Computed values

VNbO4 (I41md), (110) surface, 7.0 Å film by WC (remark: doubtful: it includes the strain energy of another functional's geometry) → surface energy per unit area 1.22 J m-2
In2AsP (P-4m2), neutral As vacancy, 32-atom cell, from the pure elements by r2SCAN (remark: doubtful: it includes the strain energy of another functional's geometry) → E_form 2.75 eV